{"formula": "SrMgCdAs2O8", "sg": "R3", "xc": "r²SCAN", "volume per atom [A^3/atom]": 13}
{"formula": "TaRe3", "sg": "P2/m", "xc": "PBEsol", "remark": "without LO-TO splitting", "maximum zone-center phonon frequency (no LO-TO splitting) [cm-1]": 207}
{"formula": "BaAl2PbO6", "sg": "R-3", "xc": "AM05", "computed E_g [eV]": 2.7}
{"formula": "Ti2Pt2GeSn", "sg": "R3m", "xc": "LDA", "remark": "doubtful", "static relative permittivity": 25}
{"formula": "Rh3Zn2Sb", "sg": "P-3m1", "xc": "HSE06", "volume per atom [A^3/atom]": 14}
{"formula": "GeC", "sg": "P-6m2", "case": "-3% biaxial strain in the (0001) plane, other dimensions held", "xc": "PBEsol", "computed E_g [eV]": 0.2}
{"formula": "Au3In", "sg": "Pm-3m", "xc": "PBEsol", "remark": "without LO-TO splitting", "maximum zone-center phonon frequency (no LO-TO splitting) [cm-1]": 139}
{"formula": "MgCd2ZnTe4", "sg": "R3m", "xc": "r2SCAN+SOC", "computed smallest direct gap [eV]": 1.190}